Compound  Space group  Case  lab value  Functional  Result
La2Be2O5 (BEL)  C2/c, No. 15  at 300 K  thermal conductivity 5 W/(m K) (laser rod material), thermal conductivity 0.047 W/(cm K) (monoclinic, single crystal)  r2SCAN  κ_lat (a axis) 3.0 W m⁻¹ K⁻¹; κ_L,b 2.4 W m⁻¹ K⁻¹; lattice thermal conductivity along the c axis 2.8 W m⁻¹ K⁻¹
Sr6N2Te3  I4/mmm, No. 139  at 300 K  -  r²SCAN+rVV10  phonon thermal conductivity (κ_ph) 2.1 W m⁻¹ K⁻¹; k_L (no isotope scattering) 2.2 W m⁻¹ K⁻¹; phonon thermal conductivity κ_ph in grains of size 100 nm 1.7 W m⁻¹ K⁻¹; lattice thermal diffusivity 1.7 mm²/s; C_V/V 1.28 MJ/(m³ K); anharmonic phonon line width in % of frequency (heat-capacity-weighted average) 2.5
CaLa2B10O19 (lanthanum calcium borate)  C2, No. 5  at 600 K  -  r2SCAN  κ_lat (a axis) 3.2 W m⁻¹ K⁻¹; κ_L,b 2.8 W m⁻¹ K⁻¹; lattice thermal conductivity along the c axis 2.3 W m⁻¹ K⁻¹
Pb3O4 (trilead tetraoxide)  Pbam, No. 55  at 300 K  -  r2SCAN  κ_lat (a axis) 1.5 W m⁻¹ K⁻¹; κ_L,b 1.4 W m⁻¹ K⁻¹; lattice thermal conductivity along the c axis 3.0 W m⁻¹ K⁻¹